Simulation summary

Q: What does r2SCAN+rVV10 give for substitutional Ga on the Sn site in a freestanding puckered SnSe monolayer (remark: a lower bound, as the guest's own compounds aren't counted; not checked against measurements)?
A: The formation enthalpy of the neutral defect in the Sn-rich limit, with the Ga chemical potential set by solid Ga is 0.52 eV and the formation enthalpy of the neutral defect in the Se-rich limit, with the Ga chemical potential set by solid Ga is -0.13 eV.

Task: estimate the PBEsol on HSE06 geometries result for a Si–W defect pair (Si_Hf–W_Hf) in monoclinic HfO2 (space group P2_1/c, No. 14) (charge +1, spin 1/2, about C1 symmetry, nucleus: Si with 4 O at 1.64 to 1.71 Å, part of the defect, 3.82 Å from the atom with the most spin).
Answer: net spin within the atom's Voronoi cell 0.001 electrons

Task: estimate the RPBE at r2SCAN's lattice result for B on Si's site next to Ga on Si's site in 4H-SiC (space group P63mc) (4H polytype, charge 0, C1 symmetry, local vibrational mode: the highest of 2, mostly of atoms other than the defect's B, in a phonon gap) (remark: its lab check passed, but had no case like this).
Answer: harmonic vibrational frequency (96-site supercell, single k-point) 669 cm^-1

Task: estimate the RPBE on r2SCAN geometries result for osmium impurity atoms dissolved in Al (space group Fm-3m, No. 225) (remark: the same calculation in r2SCAN missed its lab check on differences between solutes).
Answer: Q_vac (equilibrium, from the most stable site) 2.55 eV

Task: estimate the r2SCAN+rVV10 result for a 2-atom In cluster on monolayer 1T-HfS2 (lowest form found, unreacted with the surface) (remark: this method missed its lab check).
Answer: energy per atom to break the cluster up completely into isolated adatoms on the surface -0.09 eV, adatom detachment energy (one atom, final state an isolated adatom) -0.18 eV and mean adsorption energy per atom relative to free atoms (positive = exothermic) 2.17 eV

Task: estimate the HSE06 result for a Sn–O defect pair (Sn_In–O_i) in c-In2O3 (lowest-energy configuration for each charge state) (remark: not checked against measurements).
Answer: charge-state -1 relaxation volume, Fermi level pinned to the valence band edge 5.7 Å3, relaxation volume for q = -1, EF at the CBM -0.2 Å3, lowest (most negative or least positive) strain derivative of the formation energy among defect orientations, (001) biaxial tension, charge state -1, Fermi level at the valence band maximum -69 meV/%, largest (most positive) strain derivative of the formation energy among defect orientations, (001) biaxial tension, charge state -1, Fermi level at the valence band maximum -58 meV/%, strain derivative of the defect formation energy for uniaxial stress along [110] (tensile strain positive), charge state -1, EF at the VBM, minimum over defect orientations -59 meV/% and strain coefficient of the formation energy (tension positive) for uniaxial loading along [110] with free lateral relaxation, most positive over orientations, charge -1, Fermi level at EV 20 meV/%

Task: estimate the B2GP-PLYP-D3(BJ)//ωB97X-D3(BJ) result for BCl(NiPr2)⁻ formation by electron attachment to gas-phase BCl2(NiPr2) with loss of a neutral chlorine atom (remark: not checked against measurements).
Answer: Eth (thermochemical, 0 K) 4.60 eV

Task: estimate the r2SCAN result for the F-43m AlSb host with oxygen incorporated at 3.12% of the antimony lattice positions (5.4×10²⁰ cm⁻³) (neutral dopants in periodic images, cell of undoped host at r2SCAN+rVV10, 3m, no SOC) (remark: not checked against measurements).
Answer: doping-induced shift of the lowest level of the split valence band edge (majority spin) -0.121 eV, spectral weight, lowest split VBM level (majority spin) 14 %, energy of the second-lowest majority-spin VBM-derived level relative to the undoped VBM -0.045 eV, spectral weight of the 2nd-lowest sublevel of the split VB edge for majority spin 58 %, doping-induced shift of the third-lowest split valence-band-edge level (majority spin) 0.071 eV and spectral weight of the third-lowest VBM-derived level (majority spin) 15 %

Task: estimate the HISS result for a Cl dopant on a N site in wurtzite AlN (space group P6_3mc, No. 186) (spin state with total moment 0 μB for defect charge 0 and 1 μB for defect charge -1).
Answer: offset ΔQ of the potential energy curve minima for charge states 0 and -1 1.49 amu^½ Å and max. atomic displacement, 0/-1 0.16 angstrom

Task: estimate the rev-vdW-DF2 result for an ordered monolayer of the phosphonic acid C11H25O4P (R-PO(OH)2 → RPO3H* + ½ H2, R = 11-hydroxyundecyl) on bare Au(111) (3.43 molecules per nm², 1 per cell) (remark: this kind of calculation missed its lab check; without the herringbone reconstruction).
Answer: adlayer thickness from the outermost atom of the uncoated surface to that of the adsorbates, disregarding hydrogen 12.2 angstrom

Task: estimate the HSE06-D3(BJ)//r2SCAN+rVV10 result for the reaction O-H* + SiH3(NiPr2) → O-SiH3* + HNiPr2 (first ligand exchange) on dried amorphous SiO2, with strained, exposed Si and 1.4 free OH per nm² (simulation box cross-sectional area: 1.45 nm2) (remark: one patch of a glass that a learned potential made).
Answer: vacuum-referenced LUMO level of the slab after the step and desorption of any gaseous product -1.96 eV

Q: What does HSE06 give for Fe on Y's site in cubic Y2O3 (space group Ia-3) (on the 8a site with 6 O neighbours at a mean 2.28 Å) (remark: less sure for a partly filled d or f shell; the host's gap may be too narrow; this method missed its lab check)?
A: The (2+/+) level relative to the valence band maximum is 0.61 eV, the (2+/+) level's depth below the conduction band minimum is 5.04 eV, the (+/0) level relative to the valence band maximum is 0.91 eV, the (+/0) level's depth below the conduction band minimum is 4.74 eV, the (0/-) level relative to the valence band maximum is 3.30 eV and the (0/-) level's depth below the conduction band minimum is 2.36 eV.

Task: estimate the PBEsol result for HfO2:Na (Pca2₁, 6.25% cation-site substitution, 4.69% of O sites vacant for charge balance) (zero stress, one Hf30Na2O61 special quasirandom structure (SQS)) (remark: not checked against measurements).
Answer: a 5.201 angstrom, unit-cell dimension along the b axis 5.035 angstrom and unit-cell dimension along the c axis 5.083 angstrom

Task: estimate the r2SCAN on HSE06 geometries result for C on N's site next to Si on B's site in BN (space group F-43m) (charge +1, spin 1/2, about C3v symmetry, nucleus: Si with 3 N at 1.69 Å and 1 C at 1.74 Å, part of the defect, 1.74 Å from the atom with the most spin) (remark: probably depends on the cell's size; the isotropic part lacks core polarization).
Answer: isotropic ²⁹Si hyperfine parameter A_iso -53.0 MHz and anisotropic ²⁹Si hyperfine constant b (A∥ = a + 2b) -12.1 MHz

Task: estimate the rev-vdW-DF2 result for SiH3SiH2SiH2 adsorbate on tetragonal MoSi2(112) (Si termination) precovered with C6H6 at 1.8 nm⁻² (slab area 1.65 × 10⁻¹⁴ cm² per cell) (remark: an adsorbed state may be short-lived).
Answer: net QTAIM charge on the adsorbate -0.10 e, work function change upon adsorption, ΔΦ 0.12 eV and highest harmonic vibrational frequency of the adsorbate 2152 cm^-1

Task: estimate the PBEsol + Landauer transport result for Mn replacing Co at the Σ = 3 (112)[1-10] symmetrical tilt grain boundary in C1 (fluorite) CoSi2 (with 2.89 solute atoms per square nanometre) (remark: the same calculation in r2SCAN missed its lab check on pure metals' clean boundaries; the solute changed the boundary's structure; what a magnetic solute adds depends strongly on the functional; may not be converged).
Answer: change in specific resistance relative to the clean grain boundary 0.56 fΩ m², RA product 2.17 fΩ m², mean electron reflectance 63.9 % and Landauer–Büttiker conductance per unit area 0.2950 ×10¹⁵ S/m²

Task: estimate the r2SCAN result for an O atom (bonded to 4 Zn at 1.87 to 2.05 Å) in a-GaZnO (Ga:Zn = 1:5) (defect-free, melt-quenched sample 7) (remark: such values missed their lab check; a learned potential made the glass).
Answer: nuclear quadrupole coupling constant C_Q of ¹⁷O 2.65 MHz and quadrupolar asymmetry parameter ηQ 0.70

Task: estimate the r2SCAN+rVV10 result for one H2O molecule in a-TiSi2O6 (at rest in the deepest energy well of a single cell, centered 2.09 Å from the closest atom of the undisturbed matrix, with a closest contact of 1.61 Å between H and O) (remark: a learned potential made the glass; bonds of the glass change).
Answer: total Bader charge of the molecule 0.07 e, max. bond length (molecule) 1.002 angstrom, maximum displacement d_max of any glass atom 0.91 angstrom and E_strain (glass) 0.81 eV

Task: estimate the HSE06 result for F on O's site next to a vacancy of O in α-Al2O3 (space group R-3c) (net spin 0 μB at charge -1 and 1 μB at charge -2) (remark: the same atoms are lower as another defect).
Answer: offset ΔQ of the potential energy curve minima for charge states -1 and -2 1.89 amu^½ Å and max. atomic displacement, -1/-2 0.21 angstrom

Q: What does RPBE at r2SCAN's lattice give for a Si–vacancy defect pair (Si_As–V_As) in zinc-blende GaAs (q = 0, point group C1)?
A: The mean Si–Ga distance over 4 neighbors of the defect Si atom in a 64-site cell with one k-point is 2.376 angstrom.

Task: estimate the PBEsol + harmonic transition-state theory on rescaled r2SCAN geometries and vibrations result for interstitial S (S_i) diffusion in TaN (space group P-6m2, No. 187) (S on the N site with that N atom displaced, slowest direction, along [001]) (remark: not checked against measurements; the small cell strains the interstitial, raising its energy; the small cell strains the saddle, raising its energy; a lower path may have been missed; most of the impurity would be trapped at vacancies, so a measured diffusivity would be lower).
Answer: log₁₀[D(100 °C)/(m² s⁻¹)] -89.1, log₁₀[D(400 °C)/(m² s⁻¹)] -52.5, log₁₀[D(800 °C)/(m² s⁻¹)] -35.5, activation energy for diffusion from the Arrhenius slope at 400 °C 6.07 eV and log10 of the diffusion pre-exponential factor D0 (m²/s) at 400 °C -7.0

Task: estimate the ωB97X-D3(BJ) result for gaseous MnCp(CO)2(NCMe) (name: (acetonitrile)dicarbonyl(cyclopentadienyl)manganese).
Answer: shortest center-to-ligand Mn-C distance 1.790 angstrom, maximum Mn–C distance (central atom to ligand) 2.164 angstrom, manganese–nitrogen distance 1.948 angstrom, θ(C–Mn–C) 93 deg, ∠C–Mn–Cp 123 deg and θ_min(C–Mn–N) 93 deg

Q: What does r2SCAN+rVV10 on rev-vdW-DF2 geometries give for an ordered monolayer of the carboxylic acid C9H18O2 (R-COOH → RCOO* + H*, R = octyl, H* on a surface anion) on unpassivated (110) face of rutile-structured GeO2 (3.74 molecules/nm², 2 per cell) (remark: not checked against measurements; sensitive to the slab's thickness)?
A: The monolayer formation energy per molecule from the uncoated substrate and the vapor (negative values favorable) is -2.83 eV.

Q: What does TASK give for a regular Si-Si bond with added 2 F near the interface of SiO2 on relaxed Si0.25Ge0.75(001) (depth in Si0.25Ge0.75 = 0.7 Å, relative to interface 2) (remark: one site in one model; shallow levels aren't counted)?
A: The lowest-energy charge state over the entire Si0.25Ge0.75 bandgap is 0.00 e.

Task: estimate the PBE0-D3(BJ)/SMD//B3LYP-D4 result for the aqueous cleavage of the Si-P bond of SiF3-PH2 (a cluster model of phosphorus-doped silicon) by F⁻ (3 extra explicit H2O, [etchant] = 1 M, associative pathway) (remark: this method missed its lab check; no saddle was found, so a constrained structure stands in for it; in ωB97M-V/SMD it lies below a neighboring minimum, so is no barrier from that side).
Answer: free energy of the Si–F bond-forming transition state TS1 relative to the isolated reactants at 25 °C 36.4 kJ mol⁻¹

Task: estimate the LDA on r2SCAN+rVV10 geometries result for a (0001)-cut slab of B4 (wurtzite, P63mc) ZnO with 6 cationic layers and vacuum on both sides ((2×2) surface cell of 36 Å², F⁻ added to the positive face and H⁺ to the negative face, 1 of each) (remark: not checked against measurements; unsure, as the film's gap is nearly or fully closed in r2SCAN+rVV10; includes the effect of the field from its faces' net charge; the bare film is only metastable).
Answer: total-energy change per pair of compensating surface charges, relative to the bare film, with HF consumed (negative if favored) -3.522 eV

Q: What does r2SCAN give for interstitial sodium atom at a 90° Shockley partial dislocation in Ge (space group Fd-3m, No. 227) (Burgers vector 1/6⟨112⟩, line along ⟨110⟩, glide plane (111), core structure: glide set, with the double-period reconstruction, one defect per 16.1 Å of line) (remark: this method missed its lab check in Si)?
A: The binding energy to the dislocation (positive = attractive) at a Fermi level 0.02 eV above the VBM is 1.04 eV and the binding energy to the dislocation (positive = attractive) at a Fermi level 0.24 eV above the VBM is 1.04 eV.

Q: What does r2SCAN+rVV10 give for a C atom (bonded to H, 2 C and Ru; one of 5 alike) of intact adsorbed RuCpEt(CO)2 on bare (111)-oriented copper surface (θ = 1.14 nm⁻²)?
A: The d_C-H is 1.08 angstrom, the shortest C–C bond is 1.42 angstrom, the upper end of the C–C bond-length range is 1.44 angstrom, the d_C-Ru is 2.19 angstrom and the vertical position with respect to the top non-H surface atom prior to adsorption is 4.5 angstrom.

Task: estimate the HSE06 result for the N_O defect near the Al2O3-on-GaN(0001) interface (0.8 Å inside the amorphous Al2O3 from interface 1, where it meets the Ga face (0001) of GaN, site with bonds to 2 Al and 1 Ga) (remark: one site in one model; this method missed its lab check; includes rebonding).
Answer: trap energy ET − Ev in GaN band-edge reference, vertical transition 0 → -1 3.22 eV, structural relaxation energy after vertical charging, q = 0 to q = -1 1.92 eV and total mass-weighted displacement, 0/-1 7.4 amu^½ Å

Task: estimate the r2SCAN result for an In atom (neighbours O at 2.07, 2.07, 2.08, 2.09 and 2.18 Å; nearest metal Zn at 3.22 Å; 2.63 Å from the defect) at interstitial H (charge +1; as a hydroxyl; nearest metals Zn at 2.4 Å, In at 2.6 Å, In at 2.7 Å, In at 2.7 Å and Zn at 3.0 Å) in a-InZnO (In:Zn = 2:1) (remark: such values missed their lab check, which had only other elements; a learned potential made the glass; includes a lasting rearrangement of the glass).
Answer: ¹¹⁵In quadrupolar coupling constant C_Q 169 MHz and quadrupolar asymmetry parameter ηQ 0.63

Task: estimate the TASK on r2SCAN geometries result for α-Ga2O3 (R-3c) doped with Nb on 6.25% of the Ga sites (2.6×10²¹ cm⁻³) (neutral dopants in a periodic supercell, undoped r2SCAN lattice parameters, without SOC) (remark: not checked against measurements).
Answer: mean position of the minority-spin Nb d resonance in the conduction band with respect to the valence band top 7.17 eV, lower edge of the minority-spin Nb d resonance in the conduction band relative to the valence band maximum 6.64 eV, top of the spin-minority Nb d states lying in the conduction band relative to the valence band maximum 7.72 eV, occupation of the minority-spin Nb d state in the CB 0.0 % and Nb weight of the minority-spin Nb d level in the CB 70 %

Task: estimate the PBEsol result for the 8-formula-unit BaTiO3 perovskite supercell with 1 La substituted for Ba and 1 N for O (stress-free monoclinic Cm phase, most stable ordering found, pseudocubic frame with a ≤ b ≤ c) (remark: not checked against measurements; includes local shifts around the defects).
Answer: average polar shift of Ti in the a direction 0.066 angstrom, average polar shift of Ti in the b direction 0.066 angstrom and avg. Ti polar shift ∥ c 0.124 angstrom